Computed values

Formula & Space group & Case & Method & Remark & Result & expt. \\
\hline
ordered Pd$_{3}$AuMg$_{1.5}$Cd$_{0.5}$ & I4mm & - & hybrid DFT (HSE06) & - & average DOS within approximately ±0.4 eV of the Fermi level 0.236 states/eV per atom & - \\
ordered CdS$_{0.25}$Se$_{0.5}$Te$_{0.25}$ & R3m & - & DFT (PBEsol) & - & lowest optical-branch frequency at the BZ center (negative for an imaginary mode) 24.36 cm^-1 & - \\
ordered CsK$_{0.5}$Rb$_{0.5}$Se & P$\bar{4}$m2 & - & hybrid DFT (HSE06) & - & V/N 46.1 Å³/atom & - \\
SrThF$_{6}$ & R$\bar{3}$ & - & hybrid DFT (HSE06) & - & calculated band gap E$_{g}$ 8.67 eV & - \\
Hf$_{3}$O & R$\bar{3}$c & - & r²SCAN+SOC & - & average DOS within approximately ±0.2 eV of the Fermi level 0.284 states/eV per atom & - \\
ordered Cd$_{0.25}$Zn$_{0.75}$Te & R3m & - & RS-DDH & - & calculated lowest direct band-gap energy E$_{dir}$ 1.747 eV & - \\
Ga$_{4}$AlN$_{2}$P$_{3}$ & R3m & - & DFT (PBEsol) & without LO-TO splitting & highest-frequency Γ mode without LO–TO splitting 676 cm^-1 & - \\
Zr$_{2}$CoNi & P2$_{1}$/m & - & r²SCAN+rVV10 & - & ΔE$_{f}$ -0.34 eV/atom & - \\
LiCuInAlTe4 & I-4 & - & MS2 & doubtful: it includes the strain energy of another functional's geometry & ΔE$_{f}$ -0.49 eV/atom & - \\
HfPd$_{3}$ & Pm$\bar{3}$m & - & MVS & - & average DOS within approximately ±0.2 eV of the Fermi level 0.232 states/eV per atom; ⟨v$_{F}$⟩ 3.213 10⁵ m/s & - \\
Sn$_{2}$PdTeS$_{4}$Se & P1 & - & DFT (r2SCAN) & doubtful: it includes the strain energy of another functional's geometry & ΔE$_{f}$ -0.38 eV/atom & - \\
WRuNi$_{2}$ & Cmmm & - & hybrid DFT (HSE06) & - & calculated band gap E$_{g}$ 0.00 eV & - \\
LiCa$_{2}$SbO & P4/mmm & - & DFT (r2SCAN) & - & harmonic average of the effective mass of holes over crystal directions 0.147 m0 & - \\
MgCd$_{2}$Zn$_{3}$S$_{6}$ & P3m1 & - & DFT (r2SCAN) & - & lowest optical-branch frequency at the BZ center (negative for an imaginary mode) 29.25 cm^-1; mean electronic dielectric constant ε$_{∞}$ 5.170; n$_{∞}$ (orientational average) 2.274 & - \\
CsSbTe$_{2}$ & R3m & - & hybrid DFT (HSE06) & - & CBM effective mass 0.16 m0 & - \\
NbCr$_{3}$ & Immm & - & TM & - & ΔE$_{f}$ 0.15 eV/atom & - \\
Li3ClI2 & Imm2 & -1.5% biaxial strain in the (001) plane & hybrid DFT (HSE06) & - & calculated lowest direct band-gap energy E$_{dir}$ 5.228 eV & - \\
Zr3In & Pm-3n & - & PET-OMAD-S (machine-learned potential) & - & modulus of rigidity (Hill average) 31.45 GPa; Hill-averaged Young's modulus 84.92 GPa; c$_{11}$ 172.0 GPa; c$_{12}$ 55.66 GPa; c$_{44}$ 20.30 GPa; Poisson's ratio (Voigt–Reuss–Hill average) 0.350 & - \\
Ti2PtAl3 & Cmmm & - & DFT-LDA & - & average DOS within approximately ±0.2 eV of the Fermi level 0.677 states/eV per atom & - \\
In4P3Bi & P-43m & on the lattice of In4As3Bi & AM05 & - & lowest optical-branch frequency at the BZ center (negative for an imaginary mode) 51.96 cm^-1 & - \\
CsNO3 & Pmmn & +1% biaxial strain in the (100) plane & SOGGA & - & total (electronic + ionic) dielectric constant 6.8 & unstrained CsNO3 (phase not stated): static permittivity 8.3 (single crystal, along c, 298 K, at 500 kHz) \\
CsHg$_{2}$GaSe$_{4}$ & I222 & - & SevenNet-0 (machine-learned potential) & - & V/N 35.3 Å³/atom & - \\
SrRuIrSe$_{6}$ & P312 & - & OFR2 & - & average DOS within approximately ±0.2 eV of the Fermi level 0.524 states/eV per atom & - \\
ordered ZrSSe$_{0.5}$Te$_{0.5}$ & P3m1 & - & HSE06+D3(BJ) & - & c$_{33}$ 59.16 GPa; c$_{44}$ 17.72 GPa; Poisson's ratio (Voigt–Reuss–Hill average) 0.216 & - \\